Calculated properties

* GaFe2Mn (No. 71), (010) facet, film 10.0 angstroms in thickness: hybrid DFT (HSE06) near-Fermi-level density of states (DOS, window half-width ≈ 0.2 eV) 0.279 states/eV per atom, spin polarization near the Fermi level -2.52 %, max. atomic spin moment ms 4.278 Bohr magnetons
* Pd3Co5 (No. 139), neutral Co-on-Pd antisite defect (Co_Pd) (next to 10 Co and 2 Pd), 32-site supercell, μ_Pd at the Pd-rich limit: GAM (remark: doubtful: it includes the strain energy of another functional's geometry) E_f -0.61 eV
* chalcopyrite MgSiP2 (No. 122), Ir at the Mg position (Ir_Mg), 1-in-10 replacement: MACE-MPA-0 (machine-learned potential) ΔE_sub 1.29 eV
* SnHfS3Se (No. 156), P at the S position (P_S) (site 4 of 6), 1-in-18 replacement: HSE06+D3(BJ) (remark: doubtful) calculated widest band gap in the vicinity of the Fermi level 0.763 eV
* Ag6SrBa2 (No. 191): DFT (r2SCAN) formation enthalpy -0.28 eV/atom
* Zn3YCa2 (No. 123), (110) facet, film 10.1 angstroms in thickness: SCAN+rVV10 near-Fermi-level density of states (DOS, window half-width ≈ 0.2 eV) 0.680 states/eV per atom
* α-SnO (P4/nmm), Si substituting for Sn, 1 in 16: rev-vdW-DF2 near-Fermi-level density of states (DOS, window half-width ≈ 0.4 eV) 0.077 states/eV per atom
* Sn2NaKCl6 (No. 146), neutral Na-on-Sn antisite defect (Na_Sn) (6-fold site), 30 atoms/cell: DFT (LDA) total spin moment per cell 1 Bohr magnetons, max. atomic spin moment ms 0.358 Bohr magnetons
* Nb3CN2 (No. 187), F at the N position (F_N) (site 2 of 3), 1-in-16 replacement: DFT-PBEsol near-Fermi-level density of states (DOS, window half-width ≈ 0.4 eV) 0.333 states/eV per atom
* VW2Si6 (C222): DFT-PBEsol (remark: without LO-TO splitting) highest phonon wavenumber at q = 0 (without LO–TO splitting) 451 cm^-1
* Ag2GeTe3 (Cc), (010) surface, 6.7 Å film: mBEEF E_vac − E_CBM 5.12 eV
* CuBa2O3 (No. 71), (100) facet, film 3.8 angstroms in thickness: DFT (r2SCAN) (remark: doubtful) work function 1.38 eV
* Ba4AsSe2 (Cmcm): DFT-PBEsol near-Fermi-level density of states (DOS, window half-width ≈ 0.4 eV) 0.571 states/eV per atom, GH 14.34 GPa, E_Hill 37.37 GPa, Poisson's ratio (Hill) 0.302, polycrystalline longitudinal sound velocity 3.192 km/s, transverse acoustic velocity vT in polycrystalline form 1.699 km/s
* Mo6VNb (No. 123), Ti at the Mo position (Ti_Mo) (site 2 of 3), 1-in-24 replacement: vdW-DF-cx near-Fermi-level density of states (DOS, window half-width ≈ 0.4 eV) 0.603 states/eV per atom
* BiGa4In (No. 191), (11-20) facet, film 4.7 angstroms in thickness: PET-OMat-S (machine-learned potential) specific surface energy 0.34 J/m²
* Nb4Co5Sb5 (I-4), Zr substituting for Nb, 1 in 8: DFT (r2SCAN) calculated widest band gap in the vicinity of the Fermi level 1.150 eV, calculated electronic gap between occupied and empty levels 0.000 eV